DFT results

According to r2SCAN+U, Ag6CuF12 (P-1) has a heat of formation of -1.4 eV/atom.
According to r2SCAN+rVV10, Ba3P2Pd2 (Immm) has a heat of formation of -1.0 eV/atom.
According to r2SCAN meta-GGA, Au2Ca8Ga (Cm) has a heat of formation of -0.4 eV/atom.
At the r2SCAN+rVV10 level, AgPo2Sc (P-3m1) shows a heat of formation of -0.7 eV/atom.
At the r2SCAN meta-GGA level, Y3Co8Ni (R-3m) shows a heat of formation of -0.1 eV/atom.
At the r2SCAN meta-GGA level, Ir5Nb2Ti (Pbam) shows a heat of formation of -0.7 eV/atom.
According to r2SCAN+rVV10, BiCa4NSb (I4mm) has a heat of formation of -1.2 eV/atom.
According to r2SCAN+rVV10, RbSnICl2 (P21/m) has a heat of formation of -1.5 eV/atom.